DFT results

crystal & symmetry & case & theory & result \\
\hline
Cu2 K1 Se4 V1 & No. 40 & - & PBE & maximum first-shell bond length around selenium 2.429 angstrom \\
Cu1 Ga1 S1 Se1 & No. 9 & -1.2% biaxial strain in the (100) plane & PBE & maximum first-shell bond length around selenium 2.460 angstrom; out-of-plane strain ε$_{⊥}$ for the (100) orientation 0.810 % \\
Se2 Sn1 & No. 72 & +1.5% uniaxial strain along [100] & r²SCAN+D3(BJ) & maximum first-shell bond length around selenium 2.553 angstrom \\
Se2 Te2 Zr5 & No. 12 & +1% biaxial strain in the (100) plane & LDA & maximum first-shell bond length around selenium 2.825 angstrom; out-of-plane strain ε$_{⊥}$ for the (100) orientation -0.864 % \\
ordered TlGaSe$_{0.5}$Te$_{1.5}$ & No. 42 & +1% biaxial strain in the (100) plane & PBEsol & maximum first-shell bond length around selenium 2.455 angstrom; out-of-plane strain ε$_{⊥}$ for the (100) orientation -0.468 % \\
Ga1 Hg1 In1 Se4 & No. 39 & at 2 GPa & PBEsol & maximum first-shell bond length around selenium 2.656 angstrom; relative change in volume ΔV/V$_{0}$ -4.915 % \\
ordered Pb$_{2}$ZnSe$_{0.5}$Te$_{2.5}$ & No. 6 & +0.5% uniaxial strain along [100] & PBE & maximum first-shell bond length around selenium 3.180 angstrom; mean lateral strain ε$_{lat}$ -0.117 % \\
Ge8SSe7 & Pm & +2.4% uniaxial strain along [010] & rev-vdW-DF2 & maximum first-shell bond length around selenium 2.634 angstrom; mean lateral strain ε$_{lat}$ -0.987 % \\